Compound & Symmetry & Case & Theory & Mean outward shift of the defect site's first shell of neighbours [Å] & Largest shift of a host atom [Å] \\
\hline
Sc4In3N7 & C2/m & neutral In vacancy (site 2 of 2), 28-atom cell & r²SCAN & 0.125 & 0.157 \\
In$_{2}$AlGaP$_{3}$As & Amm2, orthorhombic & neutral Al-on-In antisite defect (Al$_{\mathrm{In}}$), 32-atom supercell & r²SCAN & -0.140 & 0.147 \\
AlSc$_{3}$N$_{4}$ & #215 & neutral N vacancy (VN), supercell of 32 atoms & r²SCAN & 0.031 & 0.108 \\
Nb$_{2}$TaP$_{3}$ & #8 & neutral Nb vacancy (VNb) (site 2 of 4), supercell of 36 atoms & GGA-PBEsol & -0.053 & 0.088 \\
B20 CoSi & - & neutral Co vacancy (VCo), supercell of 32 atoms & GGA-PBE & -0.035 & 0.095 \\
GeSiO4 & P21 & neutral O vacancy (site 4 of 4), 24-atom cell & LDA & -0.273 & 0.481 \\
TaSiC2 & P63mc & neutral Si-on-Ta antisite, 32-atom cell & GGA-PBE & -0.168 & 0.215 \\
Cd$_{3}$SeTe$_{2}$ & #5 & neutral Se vacancy (VSe), supercell of 24 atoms & r²SCAN & 0.050 & 1.219 \\
AlGaP$_{2}$ & #160 & neutral Ga on the P site (GaP) (next to 1 Al and 3 Ga), supercell of 28 atoms & GGA-PBE & 0.091 & 0.141 \\
YNbO4 & P21 & neutral O vacancy (site 1 of 4), 24-atom cell & GGA-PBEsol & 0.029 & 0.160 \\
BaCuF4 & Cmc21 & neutral F vacancy (site 1 of 4), 24-atom cell & GGA-PBEsol & -0.134 & 0.433 \\
InSc$_{2}$Y$_{9}$N$_{12}$ & #12 & neutral Sc on the Y site (ScY) (site 3 of 4), supercell of 24 atoms & GGA-PBE & -0.060 & 0.062 \\
Al$_{2}$AsSb & #115 & neutral Al on the As site (AlAs), supercell of 32 atoms & GGA-PBEsol & 0.080 & 0.228 \\
Sb$_{4}$STe$_{5}$ & #1 & neutral Sb vacancy (VSb) (site 2 of 4), supercell of 30 atoms & PBE+D3(BJ) & -0.091 & 0.202 \\
Ti3HfCN3 & R3m & neutral Ti-on-Hf antisite, 32-atom cell & GGA-PBE & -0.044 & 0.046 \\
tetragonal TiBaO$_{3}$ & - & neutral Ba vacancy (VBa), supercell of 30 atoms & GGA-PBEsol & 0.041 & 0.089 \\
Rh$_{3}$Pt$_{5}$ & #139 & neutral Rh vacancy (VRh) (next to 10 Pt and 2 Rh), 32-atom supercell at -0.5% (001) epitaxial strain & GGA-PBEsol & -0.040 & 0.051 \\
Bi$_{4}$Se$_{3}$Te$_{3}$ & #6 & neutral Se vacancy (VSe) (site 6 of 6), supercell of 40 atoms & PBE+D3(BJ) & -0.097 & 0.318 \\
Al$_{5}$P$_{3}$Sb$_{2}$ & #119 & neutral P vacancy (VP) (site 1 of 2), supercell of 30 atoms & GGA-PBEsol & -0.273 & 0.441 \\
Ga$_{4}$CdMgO$_{8}$ & #216 & neutral Cd on the Ga site (CdGa), supercell of 28 atoms & GGA-PBE & 0.189 & 0.239 \\
hunchunite (PbAu$_{2}$) & - & neutral Au vacancy (VAu), supercell of 24 atoms & r²SCAN & -0.051 & 0.087 \\
Cd$_{2}$SSe & #166 & neutral Se on the S site (SeS), supercell of 28 atoms & GGA-PBE & 0.066 & 0.069 \\
ScInN2 & Amm2 & neutral Sc-on-In antisite (site 2 of 3), 24-atom cell & GGA-PBE & -0.050 & 0.075 \\
wurtzite CdSe & P63mc & neutral Se vacancy, 36-atom cell & GGA-PBEsol & -0.310 & 0.749 \\